Simulation summary

- wurtzite GaN (space group P63mc), S on N's site next to a vacancy of Ga, charge +1, spin 3/2, about C3v symmetry, nucleus: Ga with 4 N at 1.93 to 1.94 Å, 1.93 Å from the atom with the most spin, mean of 6 alike: hybrid DFT (HSE06) (remark: the ground state is unsure; the isotropic part lacks core polarization) ⁶⁹Ga isotropic hyperfine coupling -35.0 MHz, Ga-69 dipolar hyperfine constant A_dip (A∥ = A_iso + 2A_dip) 0.32 MHz
- β-Ga2O3 (space group C2/m), C on O's site next to Ge on Ga's site, charge 0, spin 1/2, on the Ga site with 4 O at a mean 1.84 Å and the O site with 3 Ga at a mean 1.87 Å, about C1 symmetry, nucleus: Ga with 1 C at 1.93 Å and 5 O at 1.97 to 2.20 Å, 1.93 Å from the atom with the most spin: PBEsol on HSE06 geometries (remark: the isotropic part lacks core polarization) ⁶⁹Ga isotropic hyperfine coupling -171 MHz, Ga-69 dipolar hyperfine constant A_dip (A∥ = A_iso + 2A_dip) 4.30 MHz
- zincblende gallium arsenide (space group F-43m, #216), arsenic monovacancy neighboring a tin atom occupying a gallium lattice site (VAs–SnGa), charge +1, spin 1/2, about Cs symmetry, nucleus: Ga with 4 As at 2.45 to 2.46 Å, 4.13 Å from the atom with the most spin, mean of 2 alike: hybrid DFT (HSE06) (remark: this charge is never the stable one; the isotropic part lacks core polarization) ⁶⁹Ga isotropic hyperfine coupling 116 MHz, Ga-69 dipolar hyperfine constant A_dip (A∥ = A_iso + 2A_dip) 5.83 MHz